Simulation summary

## PdNb<sub>2</sub>Ta<sub>8</sub> (C2/m, No. 12)
DFT (r2SCAN) results
nearest neighbours (Ta–Ta): 2.83 Å
nearest neighbours (Ta–Nb): 2.84 Å
nearest neighbours (Ta–Pd): 2.84 Å

## Ag5Ge2O6 (P-31m)
DFT (r2SCAN) results
nearest neighbours (Ge–O): 1.94 Å
nearest neighbours (Ag–O): 2.29 Å

## Sm3CBr5 (P-1)
r2SCAN+rVV10 results
nearest neighbours (C–C): 1.41 Å
nearest neighbours (Sm–C): 2.25 Å
nearest neighbours (Sm–Br): 2.82 Å

## W2TeSe2S (P3m1)
r2SCAN+rVV10 results
nearest neighbours (W–S): 2.44 Å
nearest neighbours (W–Se): 2.53 Å
nearest neighbours (W–Te): 2.69 Å

## Ca2Mn9O13 (P-1)
r2SCAN+U results
nearest neighbours (Mn–O): 1.88 Å
nearest neighbours (Ca–O): 2.23 Å

## Au<sub>4</sub>Mg<sub>3</sub> (R-3, No. 148)
DFT (r2SCAN) results
nearest neighbours (Mg–Au): 2.75 Å
nearest neighbours (Au–Au): 2.81 Å

## K2PbI2F2 (I4/mmm)
r2SCAN+rVV10 results
nearest neighbours (Pb–F): 2.41 Å
nearest neighbours (Pb–I): 3.19 Å
nearest neighbours (K–F): 3.21 Å

## VYRbBr<sub>6</sub> (P-31c, No. 163)
r2SCAN+U+rVV10 results
nearest neighbours (V–Br): 2.66 Å
nearest neighbours (Y–Br): 2.79 Å
nearest neighbours (Rb–Br): 3.36 Å

## Sn<sub>3</sub>MgTe<sub>4</sub> (P4/mmm, No. 123)
r2SCAN+rVV10 results
nearest neighbours (Mg–Te): 2.97 Å
nearest neighbours (Sn–Te): 3.06 Å

## PaOI (R-3m, No. 166)
r2SCAN+rVV10 results
nearest neighbours (Pa–O): 2.31 Å
nearest neighbours (Pa–I): 3.26 Å

## PuTl<sub>2</sub>KBr<sub>6</sub> (P2<sub>1</sub>/c, No. 14)
r2SCAN+U results
nearest neighbours (Pu–Br): 2.88 Å
nearest neighbours (K–Br): 3.23 Å
nearest neighbours (Tl–Br): 3.26 Å

## Ni9GaSb2 (P4/mmm)
DFT (r2SCAN) results
nearest neighbours (Ni–Ga): 2.50 Å
nearest neighbours (Ni–Ni): 2.50 Å
nearest neighbours (Ni–Sb): 2.58 Å

## LaTc4Ge2 (Cmmm)
DFT (r2SCAN) results
nearest neighbours (Tc–Tc): 2.53 Å
nearest neighbours (Tc–Ge): 2.60 Å
nearest neighbours (La–Ge): 3.23 Å

## Sn<sub>4</sub>PtPd<sub>3</sub>La<sub>2</sub> (P-4m2, No. 115)
DFT (r2SCAN) results
nearest neighbours (Pd–Sn): 2.61 Å
nearest neighbours (Pt–Sn): 2.67 Å
nearest neighbours (La–Pd): 3.46 Å

## Rb2Rh2USe6 (#12)
r2SCAN+rVV10 results
nearest neighbours (Rh–Se): 2.52 Å
nearest neighbours (U–Se): 2.81 Å
nearest neighbours (Rb–Se): 3.36 Å

## PdHfSi (P-62m, No. 189)
DFT (r2SCAN) results
nearest neighbours (Pd–Si): 2.49 Å
nearest neighbours (Hf–Si): 2.73 Å

## Nb<sub>4</sub>SrO<sub>6</sub> (P4/mmm, No. 123)
DFT (r2SCAN) results
nearest neighbours (Nb–O): 2.03 Å
nearest neighbours (Sr–O): 2.83 Å

## GaMgY (P6<sub>3</sub>/mmc, No. 194)
DFT (r2SCAN) results
nearest neighbours (Y–Ga): 2.88 Å
nearest neighbours (Mg–Mg): 3.07 Å

## ZnAuAgZr (F-43m, No. 216)
DFT (r2SCAN) results
nearest neighbours (Ag–Au): 2.83 Å
nearest neighbours (Zr–Au): 2.83 Å
nearest neighbours (Zr–Zn): 2.83 Å

## Ga<sub>5</sub>RuLa (P4/mmm, No. 123)
DFT (r2SCAN) results
nearest neighbours (Ru–Ga): 2.56 Å
nearest neighbours (La–Ga): 3.11 Å

## Sc2Ir3Sn2 (R3m)
DFT (r2SCAN) results
nearest neighbours (Ir–Sn): 2.70 Å
nearest neighbours (Sc–Ir): 2.70 Å

## PaTlGeO<sub>5</sub> (C2/c, No. 15)
DFT (r2SCAN) results
nearest neighbours (Ge–O): 1.76 Å
nearest neighbours (Pa–O): 2.12 Å
nearest neighbours (Tl–O): 2.67 Å

## IrNiNb (P6<sub>3</sub>/mmc, No. 194)
DFT (r2SCAN) results
nearest neighbours (Nb–Ni): 2.45 Å
nearest neighbours (Ir–Ir): 2.69 Å

## ordered Pd<sub>3</sub>Ga<sub>0.5</sub>Al<sub>0.5</sub> (Cmmm, No. 65)
DFT (r2SCAN) results
nearest neighbours (Pd–Al): 2.51 Å
nearest neighbours (Pd–Ga): 2.51 Å

## Sn<sub>4</sub>Ca<sub>3</sub>Sr<sub>2</sub> (P2<sub>1</sub>/c, No. 14)
DFT (r2SCAN) results
nearest neighbours (Sn–Sn): 2.89 Å
nearest neighbours (Ca–Sn): 3.21 Å
nearest neighbours (Sr–Sn): 3.42 Å

## CuCaBaTe<sub>3</sub> (Cmcm, No. 63)
r2SCAN+rVV10 results
nearest neighbours (Cu–Te): 2.62 Å
nearest neighbours (Ca–Te): 3.06 Å
nearest neighbours (Ba–Te): 3.47 Å

## AlCoLa<sub>4</sub> (P2<sub>1</sub>/m, No. 11)
DFT (r2SCAN) results
nearest neighbours (La–Co): 2.49 Å
nearest neighbours (La–Al): 3.19 Å

## Al<sub>4</sub>InSe<sub>7</sub> (Pmn2<sub>1</sub>, No. 31)
r2SCAN+rVV10 results
nearest neighbours (Al–Se): 2.32 Å
nearest neighbours (In–Se): 2.72 Å

## VCsF<sub>4</sub> (P2/c, No. 13)
r2SCAN+U results
nearest neighbours (V–F): 1.88 Å
nearest neighbours (Cs–F): 3.04 Å

## Zn<sub>2</sub>PdZr<sub>2</sub> (C2/m, No. 12)
DFT (r2SCAN) results
nearest neighbours (Zn–Zn): 2.44 Å
nearest neighbours (Pd–Zn): 2.56 Å
nearest neighbours (Zr–Zn): 2.79 Å

## Ca3Au4Al4 (Immm)
DFT (r2SCAN) results
nearest neighbours (Au–Al): 2.64 Å
nearest neighbours (Ca–Au): 3.03 Å

## W<sub>2</sub>NaO<sub>2</sub>F<sub>9</sub> (P2/c, No. 13)
r2SCAN+rVV10 results
nearest neighbours (W–O): 1.68 Å
nearest neighbours (W–F): 1.85 Å
nearest neighbours (Na–F): 2.25 Å